Q: What does r²SCAN+rVV10 give for the reaction Zr-O + CH3OH → Zr-OCH3 + H-O of one molecule with one Zr-O bond in ZrO2 with an amorphous structure (at one 2.18 Å bond picked for a low product, with the attacked Zr bonded to 6 O, and the leaving O to 4 Zr at angles of 100°, 103° and 106° to the bond, in the product) (remark: a learned potential made the glass; other bonds change too; the attacked bond doesn't fully break)?
A: The Bader charge of the attacked Zr is 2.64 e, the Bader charge of the leaving O is -1.37 e, the Bader charge of the molecule's O is -1.22 e and the Bader charge of the transferred H is 0.67 e.

Q: What does r²SCAN give for an O atom (neighbours Zn at 1.86 Å (which has 2 O), Zn at 2.01 Å (4 O), Zn at 2.01 Å (4 O), In at 2.15 Å (5 O); 3.23 Å from the defect) at interstitial H (charge -1; as H on metal; nearest metals Zn at 1.7 Å, Zn at 1.7 Å, Zn at 1.9 Å, Zn at 3.1 Å and Zn at 3.2 Å) in indium zinc oxide (amorphous, 1 In per 5 Zn) (remark: not checked against measurements; a learned potential made the glass; usually not the lowest form at this charge; without the cell's charged background, about 0.2 eV higher per unit of positive charge; with the core hole its sign may differ)?
A: The initial-state O 1s binding-energy shift (relative to its element's mean in the defect-free film) is 0.47 eV and the initial-state O 1s binding-energy shift (relative to the same atom without the defect) is 0.46 eV.